Calculated properties

Within r2SCAN meta-GGA, an isolated [110] nanowire with a diameter of 1.18 nm, made of OsSi in Pm-3m (36 atoms per unit cell, composition Os<sub>18</sub>Si<sub>18</sub>, T = 300 K, transport along the wire axis) (remark: not checked against measurements; magnetic here, unlike the bulk, perhaps spuriously; functionals differ widely on its moments; its moments gain little, and may vanish with more k-points) is found to have a conductance in the ballistic limit of 7.25 G₀, a ballistic conductance per unit cross-sectional area of 0.510 ×10¹⁵ S/m², a ballistic conductance per unit area relative to bulk of 1.12, a bulk-normalized conductivity (CRTA, same τ as bulk) of 0.336 and a majority-spin fraction of the ballistic conductance of 43 %.